Calculated properties

[harmonic transition-state theory on optB88-vdW//rev-vdW-DF2] reaction NH3* + Cl* → NH2* + HCl* on Mo(110) precovered with 5.3 Cl per nm², slab area 1.12 × 10⁻¹⁴ cm² per cell (remark: the same calculation in rev-vdW-DF2 missed its lab check on clean surfaces' barriers; an adsorbed state may be short-lived): lg(k_rev/s⁻¹) at 300 °C, site-normalised, unit coverages = 11.0
[harmonic transition-state theory on RPBE//rev-vdW-DF2] SiCl4* → SiCl3* + Cl* on N-precovered, Si-terminated tetragonal MoSi2(112) (7.3 N/nm²), slab area 1.24 × 10⁻¹⁴ cm² per cell (remark: the surface itself rearranges; the layer rearranges into a lower form than its reference; the layer has a lower arrangement that the search missed; may include a further rebuilding of the surface): lg(k_rev/s⁻¹) at 300 °C, site-normalised, unit coverages = -2.8
[harmonic transition-state theory on RPBE//rev-vdW-DF2] reaction Ru(acac)2(CO)2* → Ru(acac)2(CO)* + CO* on Ru(0001), acac: acetylacetonate: lg(k_rev/s⁻¹) at 300 °C, site-normalised, unit coverages = 4.6, log10 of the fraction of gas-phase collisions with the surface that lead to reaction at 300 °C = -13.2
[harmonic transition-state theory on rev-vdW-DF2] reaction TiCpCl3* + H* → TiCl3* + CpH* on Si-terminated C49-TiSi2(021) (axes a < c < b) (remark: this method missed its lab check on barriers; the surface itself rearranges; only an estimate, as no saddle converged): lg(k_rev/s⁻¹) at 300 °C, site-normalised, unit coverages = -0.1
[harmonic transition-state theory on optB88-vdW//rev-vdW-DF2] *BH2Cl → *BHCl + *H over Rh(211) (remark: the same calculation in rev-vdW-DF2 missed its lab check on barriers): lg(k_rev/s⁻¹) at 300 °C, site-normalised, unit coverages = 9.7, log10 of the fraction of gas-phase collisions with the surface that lead to reaction at 300 °C = 0.0
[harmonic transition-state theory on r2SCAN+rVV10//rev-vdW-DF2] reaction Al(C2H5)3* + TiCpCl3* → Al(C2H5)3Cl* + TiCpCl2* on Al-terminated Al3Ti(110) (remark: the same calculation in rev-vdW-DF2 missed its lab check on barriers; may include the slab's own magnetism; no saddle was found on the path; a reactant or product has no intact minimum): lg(k_rev/s⁻¹) at 300 °C, site-normalised, unit coverages = 2.5
[harmonic transition-state theory on rev-vdW-DF2] CH3C(C)CH3(a) → CH3C(C)CH2(a) + H(a) on the Si-terminated (10-12) face of TaSi2 (remark: this method missed its lab check on barriers; the surface itself rearranges): lg(k_rev/s⁻¹) at 300 °C, site-normalised, unit coverages = 4.8
[harmonic transition-state theory on optB88-vdW//rev-vdW-DF2] CH3CCH(a) → CH3CC(a) + H(a) on the Al-terminated (001) face of θ-CuAl2 (remark: the same calculation in rev-vdW-DF2 missed its lab check on barriers; the surface itself rearranges): lg(k_rev/s⁻¹) at 300 °C, site-normalised, unit coverages = 7.5